First-principles data

Q: What does r2SCAN give for B diffusion along the coincidence interface of Ru(0001) with β-Si3N4(0001) (near-coincidence 25:3 cell, rotated through 30°, Si3N4 layer under 2.6% and 2.6% in-plane strain) (remark: this method missed its lab check; an idealized interface)?
A: The energy of the substitutional B above the most stable state of B there is 1.10 eV and the energy of the interstitial B above the most stable state of B there is 0.00 eV.

Q: What does RPBE give for B diffusion along the symmetrical [1-10] tilt boundary (Σ = 3, (112) boundary plane) in body-centred cubic W (remark: the same calculation in r2SCAN missed its lab check)?
A: The energy of the substitutional B above the most stable state of B there is 1.48 eV.